Computed values

[DFT-HSE06] rhombohedral Mg2FeRuO6 in R3, #146: calculated band gap = 2.49 eV
[DFT-HSE06] monoclinic CsLiPbCl4 in P21/m, #11: calculated band gap = 4.95 eV